crystal  space group  method  result
PtPS4  P-1  r2SCAN+rVV10  single-crystal elastic constant C45 -8.9 GPa; single-crystal elastic constant C46 -6.9 GPa; single-crystal elastic constant C56 11.3 GPa
La3Pd3Sb4  I-43d  r2SCAN+rVV10  single-crystal elastic constant C11 110 GPa; single-crystal elastic constant C12 63.1 GPa; single-crystal elastic constant C44 21.4 GPa
CaZnGe  P-6m2  r2SCAN meta-GGA  single-crystal elastic constant C11 152 GPa; single-crystal elastic constant C12 32.7 GPa; single-crystal elastic constant C13 24.9 GPa; single-crystal elastic constant C33 72.2 GPa; single-crystal elastic constant C44 30.2 GPa
AgAuGa2O4  P-6m2  r2SCAN meta-GGA  single-crystal elastic constant C11 263 GPa; single-crystal elastic constant C12 99.8 GPa; single-crystal elastic constant C13 95.3 GPa; single-crystal elastic constant C33 457 GPa; single-crystal elastic constant C44 18.2 GPa
CsAlH5As3O12  Cc  r2SCAN meta-GGA  single-crystal elastic constant C46 -3.4 GPa
MnFeGe  Pnma  r2SCAN meta-GGA  single-crystal elastic constant C44 88.2 GPa; single-crystal elastic constant C55 41.0 GPa; single-crystal elastic constant C66 85.9 GPa
Sc4RuIr2  R-3m  r2SCAN meta-GGA  single-crystal elastic constant C11 193 GPa; single-crystal elastic constant C12 95.3 GPa; single-crystal elastic constant C13 108 GPa; single-crystal elastic constant C33 174 GPa; single-crystal elastic constant C44 60.6 GPa; single-crystal elastic constant C14 21.4 GPa
TbCoC2  Amm2  r2SCAN meta-GGA  single-crystal elastic constant C44 148 GPa; single-crystal elastic constant C55 88.9 GPa; single-crystal elastic constant C66 88.8 GPa
ScPtSi2  Cmcm  r2SCAN meta-GGA  single-crystal elastic constant C44 64.5 GPa; single-crystal elastic constant C55 68.8 GPa; single-crystal elastic constant C66 62.0 GPa
Sc6As2Te3S  C2/m  r2SCAN meta-GGA  single-crystal elastic constant C44 74.0 GPa; single-crystal elastic constant C55 47.6 GPa; single-crystal elastic constant C66 40.5 GPa; single-crystal elastic constant C15 14.1 GPa; single-crystal elastic constant C25 -8.6 GPa; single-crystal elastic constant C35 -6.9 GPa
Ba6Si2O  P21/c  r2SCAN meta-GGA  single-crystal elastic constant C44 16.7 GPa; single-crystal elastic constant C55 13.0 GPa; single-crystal elastic constant C66 13.9 GPa; single-crystal elastic constant C15 0.4 GPa; single-crystal elastic constant C25 1.0 GPa; single-crystal elastic constant C35 -1.9 GPa
FeCo4  I4/m  r2SCAN meta-GGA  single-crystal elastic constant C11 349 GPa; single-crystal elastic constant C12 99.4 GPa; single-crystal elastic constant C13 159 GPa; single-crystal elastic constant C33 287 GPa; single-crystal elastic constant C44 157 GPa; single-crystal elastic constant C66 95.0 GPa
AgAlGeS4  I-4  r2SCAN meta-GGA  single-crystal elastic constant C16 -1.4 GPa
Y3AgAu2Zn2In  Amm2  r2SCAN meta-GGA  single-crystal elastic constant C44 29.9 GPa; single-crystal elastic constant C55 52.0 GPa; single-crystal elastic constant C66 50.6 GPa
Y2FeSn4  Amm2  r2SCAN meta-GGA  single-crystal elastic constant C44 25.1 GPa; single-crystal elastic constant C55 18.7 GPa; single-crystal elastic constant C66 34.9 GPa
TlCrF4  C2/c  r2SCAN+U  single-crystal elastic constant C11 78.9 GPa; single-crystal elastic constant C12 27.6 GPa; single-crystal elastic constant C13 27.2 GPa; single-crystal elastic constant C22 75.7 GPa; single-crystal elastic constant C23 34.8 GPa; single-crystal elastic constant C33 72.5 GPa